First-principles data

| crystal | system | functional | remark | result |
|---|---|---|---|---|
| the reaction N2H4* → 2 NH2* on Mo(111) | - | optB88-vdW//rev-vdW-DF2 | the same calculation in rev-vdW-DF2 missed its lab check | activation barrier from the adsorbed reactant 0.22 eV; energy of the transition state relative to the gas-phase reactant -1.24 eV |
| decomposition of surface-bound RhCl(CO)2 to surface-bound Rh(CO)2 and Cl on Rh(111) with 7.9 coadsorbed CO per nm² | supercell area of 1.01 nm² | optB88-vdW//rev-vdW-DF2 | the same calculation in rev-vdW-DF2 missed its lab check on clean surfaces' barriers; an adsorbed state may be short-lived; the barrier may be too high, as the path starts above the reactants' lowest state; the layer rearranges into a higher form than its reference, and a lower one may exist | activation barrier from the adsorbed reactant 0.36 eV |
| MoO(NH3)Cl(ad) → MoO(NH2)Cl(ad) + H(ad) on β-Mo2N(001) (Mo/N-terminated) | - | optB88-vdW//rev-vdW-DF2 | the same calculation in rev-vdW-DF2 missed its lab check | activation barrier from the adsorbed reactant 1.15 eV |
| the reaction cyclo[CCCHCHCHCHCHCH]* → CHCHCHCHCCCHCH* on Si-terminated IrSi(011) (axes b < a < c) | - | r²SCAN+rVV10//rev-vdW-DF2 | the same calculation in rev-vdW-DF2 missed its lab check | activation barrier from the adsorbed reactant 1.44 eV |
| the reaction SiF3N(CH3)2* → SiF2N(CH3)2* + F* on Si-terminated MnP-type RhSi(011) (axes b < a < c) | - | rev-vdW-DF2 | this method missed its lab check; the saddle is mainly another motion than the bond's breaking | activation barrier from the adsorbed reactant 0.24 eV; energy of the transition state relative to the gas-phase reactant -0.65 eV |
| the reaction SiHI3* → SiHI2* + I* on Si-terminated C54-TiSi2(111) | - | RPBE//rev-vdW-DF2 | the reactant is unbound in this method, so this means little | activation barrier from the adsorbed reactant 0.30 eV |
| elementary step SiH3SiH2* → SiH3* + SiH2* on the Co/Si termination of CoSi(100) in the presence of 12.8 preadsorbed Si atoms/nm² | supercell area of 1.17 nm² | RPBE//rev-vdW-DF2 | - | activation barrier from the adsorbed reactant 1.11 eV; reverse activation barrier from the separately adsorbed products 1.34 eV; energy of the transition state less that on the clean surface, both relative to the gas 2.16 eV |
| the reaction CHCHCHCHC* → CHCHCHC* + CH* on N/Ti-terminated TiN(100) | - | r²SCAN+rVV10//rev-vdW-DF2 | the same calculation in rev-vdW-DF2 missed its lab check | activation barrier from the adsorbed reactant 1.16 eV |
| elementary step SiHCH3* + * → SiCH3* + H* on NbSi2(10-12) with Si termination | - | optB88-vdW//rev-vdW-DF2 | the same calculation in rev-vdW-DF2 missed its lab check | activation barrier from the adsorbed reactant 0.06 eV |
| chlorine loss from adsorbed SiClOH (SiClOH* → SiOH* + Cl*) on the Mo/Si-terminated (110) slab of tetragonal MoSi2 | - | optB88-vdW//rev-vdW-DF2 | the same calculation in rev-vdW-DF2 missed its lab check | activation barrier from the adsorbed reactant 0.03 eV |
| bond scission of adsorbed CH2NH that gives CH2* and NH* on Si-terminated WSi2(112) with the tetragonal crystal structure | - | optB88-vdW//rev-vdW-DF2 | the same calculation in rev-vdW-DF2 missed its lab check | activation barrier from the adsorbed reactant 1.31 eV; energy of the transition state relative to the gas-phase reactant -0.52 eV |
| elementary step Al(CH3)ClF* → Al(CH3)F* + Cl* at the Al/Rh-terminated (110) surface of RhAl | - | r²SCAN+rVV10//rev-vdW-DF2 | the same calculation in rev-vdW-DF2 missed its lab check | activation barrier from the adsorbed reactant 0.16 eV; energy of the transition state relative to the gas-phase reactant -1.99 eV |